Simulation summary

According to r2SCAN, LaO7Si2Y in C2, #5 has a calculated VBM–CBM gap of 5.5 eV.

According to PBE, GeMoSi in I4mm, #107 has a N(E) within ~0.4 eV of EF of 0.187 states/eV per atom.

At the r2SCAN level, the point defect Mn_{Zn} (site 2 of 4) in CdMgO6Zn4 in P3m1, #156 (6.25% Mn) shows a net spin magnetisation per cell of 5 Bohr magnetons and a maximum local spin moment of 4.434 Bohr magnetons.

At the LDA level, an Al3AsGaP3(11-20) slab in R3m, #160 (5.8 Å film) shows a surface energy per unit area of 1.1 J/m^2.